With HSE06 with spin–orbit coupling, we obtain for electrons in rhombohedral ordered Mg₀.₅Hg₀.₅Te (R3m) a Seebeck coefficient at 900 K (doping 1e+18 per cm³) of -323 μV/K and a Seebeck coefficient at 900 K (doping 1e+19 per cm³) of -155 μV/K.
Calculations on cubic BaSnO₃ (Pm3̄m) with r2SCAN yield a static dielectric constant of 18.3. Experiment gives it a static permittivity of 18 (perovskite, 298 K).
With r²SCAN+rVV10 and HSE06, we obtain for monoclinic C₁₄H₁₀MnN₆Ni (C2/m) (remark: has imaginary modes) an electronic permittivity of 2.72, an ionic permittivity of 0.90, a refractive index of 1.65, a birefringence of 0.131, a reflectance below the gap of 0.060 and an electronic polarisability of 32.3 Å³ per formula unit.
With r2SCAN, we obtain for hexagonal Cs₃B₆H₁₂Se₄Br (P6₃mc) (remark: signs depend on the cell's orientation) an electrons' part of the Pockels coefficient (r33) of -0.50 pm/V, an electrons' part of the Pockels coefficient (r13) of 0.03 pm/V and an electrons' part of the Pockels coefficient (r51) of 0.03 pm/V.
With r2SCAN, we obtain for monoclinic EuTiO₃Cl (C2/m) a mean on site force constant (Eu) of 198 N/m, a mean on site force constant (Ti) of 322 N/m, a mean on site force constant (O) of 197 N/m and a mean on site force constant (Cl) of 60 N/m.
Calculations on tetragonal ZnNi₂O₄ (I4₁/a) (temp. 600 K) with r²SCAN+U yield a lattice thermal conductivity of 9.7 W/(m K), an isotopically pure lattice thermal conductivity of 9.8 W/(m K), a lattice thermal conductivity in 100 nm grains of 6.4 W/(m K), a lattice thermal diffusivity of 2.5 mm²/s, an isochoric heat capacity of 3.89 MJ/(m³ K) and a heat capacity weighted anharmonic linewidth percent of frequency of 2.4.
With HSE06 with spin–orbit coupling, we obtain for Bi2SnSe4 (R-3m) a undoped Seebeck coefficient with scattering by density of states (300 K) of -328 μV/K, a undoped Seebeck coefficient with scattering by density of states (600 K) of -166 μV/K and a undoped Seebeck coefficient with scattering by density of states (900 K) of -107 μV/K.
Calculations on holes in rhombohedral InSe with r²SCAN with spin–orbit coupling (remark: The undoped crystal's own electrons and holes change the coefficient by 10 μV/K or more up to 10¹⁸ per cm³ at 900 K, and the second set's often at heavier doping and lower temperature too. Those values hang on the gap, and on giving electrons and holes the same relaxation time. r2SCAN usually makes a gap too narrow. HSE06 gives these bands a gap of 1.13 eV) yield a Seebeck coefficient at 600 K (doping 1e+18 per cm³) of 513 μV/K, a Seebeck coefficient at 600 K (doping 1e+19 per cm³) of 317 μV/K, a Seebeck coefficient at 600 K (doping 1e+20 per cm³) of 141 μV/K and a Seebeck coefficient at 600 K (doping 1e+21 per cm³) of 40 μV/K.
With r2SCAN, we obtain for Ba3LaRuIrO9 (P63mc) (remark: has imaginary modes; may be too low, without LO-TO splitting) a highest phonon frequency of 775 cm-1.
With r2SCAN, we obtain for hexagonal YPtSn (P6̄2m) (remark: without LO-TO splitting) a highest zone-center phonon frequency of 189 cm⁻¹.
With r2SCAN, we obtain for orthorhombic BaMg₅Si₃ (Cmcm) a rms displacement at 298 K (Ba, a) of 0.110 Å, a rms displacement at 298 K (Ba, b) of 0.148 Å, a rms displacement at 298 K (Ba, c) of 0.111 Å, a rms displacement at 298 K (Mg, a) of 0.110 Å, a rms displacement at 298 K (Mg, b) of 0.103 Å and a rms displacement at 298 K (Mg, c) of 0.127 Å.
With r²SCAN with spin–orbit coupling, we obtain for electrons in α-Zn₂V₂O₇ a Seebeck coefficient at 600 K (doping 1e+18 per cm³) of -753 μV/K, a Seebeck coefficient at 600 K (doping 1e+19 per cm³) of -554 μV/K, a Seebeck coefficient at 600 K (doping 1e+20 per cm³) of -356 μV/K and a Seebeck coefficient at 600 K (doping 1e+21 per cm³) of -156 μV/K.
With r²SCAN+U, we obtain for rhombohedral NiFe₂(PO₄)₃ (R3̄c) (temp. 300 K) a median free path (heat carriers) of 22 nm, a median speed (heat carriers) of 3.5 km/s and a median lifetime (heat carriers) of 4.7 ps.
With r2SCAN, we obtain for rhombohedral Ba₄Ir₃NbO₁₂ (R3̄m) (temp. 300 K) a frequency below which heat is carried in 100 nm grains (50%) of 73 cm-1 and a frequency below which heat is carried in 100 nm grains (90%) of 259 cm-1.
With r2SCAN, we obtain for monoclinic KNaSi₂O₅ (P2₁/c) a highest polar longitudinal frequency of 1163 cm-1.
Calculations on orthorhombic RbIn(SeO₃)₂ (Pnma) (temp. 300 K) with r2SCAN yield a cubic forces at classical thermal displacements percent of harmonic of 17, a four phonon percent of heat carrying phonons scattering of 28 and a tunnelling percent of conductivity of 35.
Calculations on rhombohedral Y₃RuO₆ (R3̄) with r2SCAN yield a mean phonon frequency (Y) of 192 cm-1, a mean phonon frequency (Ru) of 244 cm-1 and a mean phonon frequency (O) of 415 cm-1.
With r2SCAN, we obtain for hexagonal LaTeF (P6̄m2) an elastic constant (C11) of 134 GPa, an elastic constant (C12) of 65.1 GPa, an elastic constant (C13) of 36.7 GPa, an elastic constant (C33) of 123 GPa and an elastic constant (C44) of 38.8 GPa.
With r²SCAN with spin–orbit coupling, we obtain for electrons in monoclinic Ca₂Ga₂GeO₇ (P2₁) a Seebeck coefficient at 900 K (doping 1e+18 per cm³) of -522 μV/K, a Seebeck coefficient at 900 K (doping 1e+19 per cm³) of -326 μV/K and a Seebeck coefficient at 900 K (doping 1e+20 per cm³) of -147 μV/K.
With HSE06 with spin–orbit coupling, we obtain for electrons in orthorhombic Bi₂OS₂ (Cmc2₁) a Seebeck coefficient at 600 K (doping 1e+18 per cm³) of -463 μV/K, a Seebeck coefficient at 600 K (doping 1e+19 per cm³) of -270 μV/K, a Seebeck coefficient at 600 K (doping 1e+20 per cm³) of -114 μV/K and a Seebeck coefficient at 600 K (doping 1e+21 per cm³) of -74 μV/K.
Calculations on monoclinic PbZrO₃ (Cm) with r2SCAN yield a spontaneous polarisation of 67.0 μC/cm², a switching barrier upper bound of 22.9 meV/atom, a polar well depth upper bound of 22.9 meV/atom, an ideal switching field upper bound of 5.7 MV/cm and a non-polar reference's energy above the crystal of 22.9 meV/atom.
With r2SCAN, we obtain for monoclinic Ga2S3 (Cc) a highest phonon frequency of 429 cm-1, a highest longitudinal phonon frequency at gamma of 429 cm-1, a mean phonon frequency of 230 cm-1, a Debye temperature of the mean phonon frequency of 441 K, a widest phonon gap of 52 cm-1 and a zero point energy of 42.7 meV/atom. Experimentally, Ga2S3 (γ, F-43m) has a zone-centre LO phonon of 10.8 THz (298 K, infrared reflectivity).
With r2SCAN, we obtain for orthorhombic CdBeS₂ (Pmc2₁) (temp. 300 K) a median free path (heat carriers) of 170 nm, a median speed (heat carriers) of 2.6 km/s and a median lifetime (heat carriers) of 72 ps.
With r²SCAN with spin–orbit coupling, we obtain for holes in monoclinic Ag₃AsO₄ (C2/c) (remark: The undoped crystal's own electrons and holes change the coefficient by 10 μV/K or more up to 10¹⁹ per cm³ at 600 K and up to 10²⁰ at 900 K, and the second set's often at heavier doping and lower temperature too. Those values, of which some even have their sign reversed, hang on the gap, and on giving electrons and holes the same relaxation time. r2SCAN usually makes a gap too narrow. HSE06 gives these bands a gap of 1.28 eV) a Seebeck coefficient at 900 K (doping 1e+18 per cm³) of -197 μV/K, a Seebeck coefficient at 900 K (doping 1e+19 per cm³) of -172 μV/K, a Seebeck coefficient at 900 K (doping 1e+20 per cm³) of 170 μV/K and a Seebeck coefficient at 900 K (doping 1e+21 per cm³) of 171 μV/K.